{"compound": "GaAlO3", "space_group": "R3c", "method": "PBEsol", "K_0 [GPa]": 229}
{"compound": "Al2InAs2Sb", "space_group": "P3m1", "system": "point defect Se_Sb, Se doping level: 11.1%", "method": "r2SCAN", "cell length a [Å]": 4.196, "lattice constant c [Å]": 10.41, "average of the 4 shortest interatomic distances from the doping site [Å]": 2.663, "relative change in volume per atom [%]": -0.809}
{"compound": "In2Ga2SSe3", "space_group": "R3m", "system": "neutral Ga vacancy (next to 1 In and 3 S), 32-atom cell", "method": "PBE+D3(BJ)", "remark": "doubtful", "total magnetic moment per cell [μ_B]": 0.309, "highest spin magnetic moment among all atomic sites [μ_B]": 0.030}
{"compound": "ZnO", "space_group": "P42/mnm", "system": "(100) surface, 8.3 Å film", "method": "PBEsol", "VBM depth below vacuum [eV]": 5.6, "lab value": "ZnO (P63mc): ionisation energy = 7.82 eV (photothreshold)"}
{"compound": "Mg3SbAs", "space_group": "Cmme", "method": "PET-OMat-S (machine-learned potential)", "Debye temperature Θ_D from the average sound velocity [K]": 290.1}
{"compound": "ordered Sn0.5Ge0.5O2(110) slab", "space_group": "I4_1md", "system": "7.0 Å thick film", "method": "PBE", "electron affinity χ [eV]": 6.3}
{"compound": "TaWGe2Si2", "system": "(100) film, about 8 Å thick (on the ordered crystal's own axes), with C for the outermost Ge", "method": "PBE", "electronic DOS in a window of about ±0.2 eV centered on the Fermi energy [states/eV per atom]": 0.525}
{"compound": "cubic perovskite VRbF3", "system": "point defect W_V, 1 out of 8", "method": "r2SCAN", "remark": "doubtful: it includes the strain energy of another functional's geometry", "substitutional energy [eV]": 7.3}
{"compound": "PtNiGeSi", "space_group": "Pmc21", "method": "PBEsol", "density of states at the Fermi energy [states/eV per atom]": 0.267}
{"compound": "Ba2SrZr2SnO9", "space_group": "Cmmm", "system": "F substituting for O (site 2 of 4), 1 in 18", "method": "r2SCAN+rVV10", "remark": "doubtful: it includes the strain energy of another functional's geometry", "substitutional energy [eV]": 1.4}
{"compound": "SnPb3Se4", "space_group": "Pm-3m", "system": "neutral Sn vacancy, 32-atom cell, from the pure elements", "method": "PET-OMAD-S (machine-learned potential)", "E_form [eV]": 1.2}
{"compound": "TaTl3S2Se2", "space_group": "Fmm2", "method": "HSE06@PBE", "calculated electronic band gap [eV]": 2.6}
{"compound": "CdZnO2", "space_group": "Cm", "system": "(010) surface, 3.4 Å film", "method": "PBE", "γ_surf [J/m²]": 0.6}
{"compound": "ReTe2", "space_group": "Pa-3", "system": "(001) surface, 6.5 Å film", "method": "PBEsol", "γ_surf [J/m²]": 0.3}
{"compound": "SnSSe", "space_group": "Cm", "method": "LDA", "m_e* [mₑ]": 0.36}
{"compound": "LiAgF4", "space_group": "P21/c", "system": "(001) surface, 4.0 Å film", "method": "rev-vdW-DF2", "remark": "doubtful: it includes the strain energy of another functional's geometry", "γ_surf [J/m²]": 0.3}